Computed values

Crystal; Space group; Case; Method; Remark; Result
Mg2Pb2SnS5; R-3m; (11-20) surface, 3.9 Å film; r2SCAN meta-GGA; -; electron affinity (EA) 2.90 eV
monoclinic SnTi2WS8; C2/m; V_Ti^0 center, 36 atoms per supercell; r²SCAN+SOC; -; D(E) averaged from about 0.4 eV below to about 0.4 eV above EF 0.286 states/eV per atom
monoclinic AgLaCaTe3; P21/m; -; r2SCAN meta-GGA; -; electron band mass 0.42 m0
BaGa2Ge2; Cmcm; (010) surface, 10.7 Å film; optB88-vdW; doubtful: it includes the strain energy of another functional's geometry; specific surface energy 0.68 J/m^2
tetragonal Ti2HfC3; I4/mmm; -; r²SCAN+SOC; -; D(E) averaged from about 0.2 eV below to about 0.2 eV above EF 0.124 states/eV per atom
trigonal In2CAt2; P-3m1; -; rev-vdW-DF2; -; cell volume per atom 26.6 A^3/atom
trigonal TiLiCsF6 (11-20) surface; P312; d_slab = 5.3 Å; PET-MAD-S 1.6 (machine-learned potential); -; specific surface energy 0.24 J/m^2
Na2CdSiSe4; I-42m; -; HSE06 hybrid DFT; -; calculated energy gap 2.76 eV
cubic SnZnCa; F-43m; -; PET-MAD-S 1.6 (machine-learned potential); -; B0 46 GPa
tetragonal CaKAs (100) surface; P4/nmm; d_slab = 12.7 Å; DFT-LDA; -; electron affinity (EA) 2.87 eV
rhombohedral LaBaNO (11-20) surface; R3m; d_slab = 11.3 Å; HSE06 hybrid DFT; -; specific surface energy 0.79 J/m^2
tetragonal W3S2; I4/mmm; -; HISS; -; D(E) averaged from about 0.4 eV below to about 0.4 eV above EF 0.591 states/eV per atom
Y2I2Cl; C2/m; Yb substituting for Y (next to 1 Cl), 1 in 12; r²SCAN+D3(BJ); -; "cell length a 17.12 Å; cell length b 4.021 Å; unit cell dimension c 12.00 Å; average distance from the dopant site to its nearest neighbor 2.744 Å; relative change in volume per atom 0.195 %"
tetragonal ordered Sr0.5Ca0.5IrSi; P4mm; V_Si^0 center (site 1 of 2), 24 atoms per supercell; DFT-LDA; -; D(E) averaged from about 0.4 eV below to about 0.4 eV above EF 0.510 states/eV per atom
hexagonal Nb3S4; P63/m; Sn_Nb center, 1 of 12 replaced; SG4; doubtful: it includes the strain energy of another functional's geometry; ΔE_sub 3.67 eV
rhombohedral AuPd2RhBa6; R3; N_i^0 center, 30 atoms per supercell; DFT (PBEsol); -; D(E) averaged from about 0.4 eV below to about 0.4 eV above EF 0.573 states/eV per atom
cubic ordered Cs0.5Rb0.5CaH3; Fm-3m; -; DFT-LDA; -; formation energy -0.52 eV per atom
hexagonal IrLa (10-10) surface; P63/mmc; d_slab = 3.8 Å; vdW-DF-cx; doubtful: it includes the strain energy of another functional's geometry; specific surface energy 1.58 J/m^2
tetragonal Al5Ag2; I4/mmm; N_i^0 center, 35 atoms per supercell; r2SCAN meta-GGA; -; largest host-atom relaxation distance 0.129 Å
rhombohedral MoY3O6; R-3; Ti_Y center, 16.7% Ti-doped; DFT (PBEsol); doubtful: this method may have relaxed the cell to another structure than the given one; "net magnetic moment of the simulation cell (spin only) 5 μB; highest spin magnetic moment among all atomic sites 1.690 μB"
AlIr4; -; (100) slab, film thickness ~9 Å, {310}-oriented with respect to the parent cubic axes, Co in place of the outermost Ir; DFT (PBEsol); -; "D(E) averaged from about 0.2 eV below to about 0.2 eV above EF 1.115 states/eV per atom; spin polarization around the Fermi energy -26.92 %; highest spin magnetic moment among all atomic sites 1.717 μB"
monoclinic TlThTe2Br; P21/m; -; PET-OMat-S (machine-learned potential); without LO-TO splitting; top zone-centre optical mode 181 cm^-1
Au2Ag6Sb; Immm; (010) surface, 17.4 Å film; DFT (PBEsol); -; specific surface energy 1.03 J/m^2
Cu2Sb-type manganese aluminum germanide; P4/nmm; Co_Al center, 1 of 8 replaced; DFT (PBEsol); -; "D(E) averaged from about 0.4 eV below to about 0.4 eV above EF 0.546 states/eV per atom; spin polarization around the Fermi energy -26.47 %; net magnetic moment of the simulation cell (spin only) 16.35 μB; highest spin magnetic moment among all atomic sites 1.972 μB"
SrCaSnO4; Cmcm; -; WC; doubtful: it includes the strain energy of another functional's geometry; formation energy referenced to the I4/mmm phases of Sr2SnO4 and Ca2SnO4 9.796 meV per atom
In4P2AsSb; I-4; Si substituting for P (site 1 of 2), 1 in 10; r²SCAN+D3(BJ); -; ΔE_sub 1.71 eV
cubic InAgPtSc; F-43m; -; HSE06 hybrid DFT; -; calculated energy gap 0.00 eV
tetragonal AlAg4; I4/m; -; r2SCAN meta-GGA; -; cell volume per atom 16.8 A^3/atom
tetragonal RuY2F2 (100) surface; I4/mmm; d_slab = 12.2 Å; r2SCAN meta-GGA; -; E_vac − EF 3.10 eV
Li12BiSb3; Imm2; -; DFT (PBEsol); -; mean interatomic distance between antimony and its 11 nearest neighbouring atoms 2.881 Å
Cs6AlSb3; P21/m; (010) surface, 9.7 Å film; r2SCAN meta-GGA; -; "mean distance to the closest neighbouring atom 3.290 Å; film thickness (nucleus to nucleus) 9.803 Å; minimum atomic pair distance r_min 2.612 Å"
cubic Co3Si; Pm-3m; V_Si^0 center, 32 atoms per supercell; r2SCAN meta-GGA; -; "D(E) averaged from about 0.4 eV below to about 0.4 eV above EF 0.799 states/eV per atom; spin polarization around the Fermi energy -52.13 %; highest spin magnetic moment among all atomic sites 1.677 μB"